DFT results

Compound, Space group, Case, Method, Remark, VBM depth below vacuum [eV]
(11-20)-oriented BiGaTeO6 surface, P312, 10.4 Å thick film, TM, -, 7.0
potassium rhodium selenide KRhSe2, P-3m1, "(10-10) surface, 9.9 Å thick film", HSE, -, 4.6
HfSeTe, Cm, "two-dimensional (2D) nanosheet, 1 monolayer", r2SCAN+D3(BJ), -, 5.0
(100)-oriented Cd3Hg2SeTe4 surface, Imm2, 9.1 Å thick film, r2SCAN+D3(BJ), -, 5.4
(100)-oriented In2TeS4 surface, I4/m, 14.5 Å thick film, SCAN, -, 6.3
cesium cadmium indium phosphide CsCdInP2, C2/m, "(100) surface, 20.5 Å thick film", TASK, -, 3.5
CdSiSb2, -, "slab model of the (110) surface, thickness t ≈ 9 Å (ordered-cell indices)", HSE, -, 5.0
(100)-oriented Mg3S2Se surface, Immm, 7.4 Å thick film, HSE12s, -, 5.9
cadmium mercury zinc telluride CdHgZnTe3, P3m1, "(11-20) surface, 6.7 Å thick film", r²SCAN, -, 5.4
(100)-oriented CdC4N2H4Cl2 surface, C2/m, 17.3 Å thick film, r2SCAN+SOC, -, 6.7
In2GaAl2As5, Imm2, "(010) surface, 4.1 Å film", r2SCAN+D4, -, 5.5
(11-20)-oriented Li2TlAsI6 surface, R-3, 10.8 Å thick film, HSE12s, -, 6.6
potassium cadmium tin sulfide K2CdSnS4, C2, "(100) surface, 7.1 Å thick film", mBEEF, -, 6.0
KLi2LuSb2, P-3m1, "(11-20) surface, 11.5 Å film", rMS-RPBEl, -, 3.5
rubidium calcium chloride (RbCaCl3), P4/mbm, "(101) surface, 4.4 Å thick film", DFT-LDA, -, 6.9
indium gallium aluminum antimonide In3GaAlSb5, Imm2, "(100) surface, 6.8 Å thick film", vdW-DF3-opt1, -, 4.8
cadmium tin selenide CdSn3Se4, R-3m, "(10-10) surface, 3.6 Å thick film", GGA-PBEsol, -, 4.6
(110)-oriented BaScAgS2Se surface, Cmcm, 11.5 Å thick film, MS-B86bl, -, 4.4
yttrium silver sulfide YAgS2, -, "slab model of the (001) surface, slab thickness of about 12 Å, indexed in the ordered cell, S atoms nearest the surface replaced with Se", r²SCAN, -, 5.8
Ge2Bi2S5, P-3m1, "sheet, 1 layer", HSE, -, 6.2
CuAl2AsSe2, I-4m2, "(100) surface, 7.9 Å film", HSE12, -, 5.2
potassium lithium arsenide KLi2As, Pmmn, "(100) surface, 8.9 Å thick film", GGA-PBEsol, -, 3.5
(11-20)-oriented Cd3Hg2STe4 surface, R3m, 6.8 Å thick film, EV93, -, 4.9
Rb2LiRhH6, P-3m1, "(11-20) surface, 8.9 Å film", DFT-LDA, -, 4.5
TeAsCl, -, two-dimensional (2D) nanosheet, WC, doubtful, 6.8
(11-20)-oriented YZnAsO surface, R-3m, 9.8 Å thick film, HISS, -, 4.5
potassium magnesium hydride K2MgH4, I4/mmm, "(001) surface, 6.7 Å thick film", BEEF-vdW, -, 3.9
calcium lead telluride CaPb2Te3, -, "slab model of the (010) surface, ca. 10 Å thick, outermost calcium exchanged for zinc", GGA-PBEsol, -, 4.6
(11-20)-oriented In2Ga2BAs5 surface, R3m, 8.0 Å thick film, DFT-LDA, -, 4.9
(10-11)-oriented Ge5Si surface, P-62m, "8.8 Å slab, dangling bonds saturated with H", DFT-LDA, -, 4.8
(10-11)-oriented ilmenite-type sodium manganese trichloride surface, -, 10.8 Å thick film, HSE, -, 7.0
strontium hafnium phosphide SrHfP2, R3m, "(11-20) surface, 11.5 Å thick film", HISS, -, 3.8